DFT results

Task: estimate the r²SCAN result for ordered Cu2Ga0.5Al0.5 in C2/m.
Answer: imaginary part of the interband dielectric function at 3 eV 10 and imaginary part of the interband dielectric function at 5 eV 7.2

Q: What does HSE give for OsFrCl6 in C2/c?
A: The calculated minimum direct energy gap is 2.30 eV.

Q: What does r²SCAN give for Hf4PS5 in C2/m?
A: The width of the hyperbolic frequency range is 0.57 eV and the average interband ε₂ between 800 and 2500 nm is 7.5.

Q: What does r2SCAN+U shifted to the HSE06 gap give for NaBa2CeF8 in I-4m2?
A: The refractive index in the long-wavelength limit is 1.47, the clamped-ion dielectric permittivity ε(∞) is 2.15, the refractive index at 589 nm is 1.47, the long-wavelength birefringence is 0.004, the optical anisotropy Δn (589 nm) is 0.004 and the Abbe value is 100.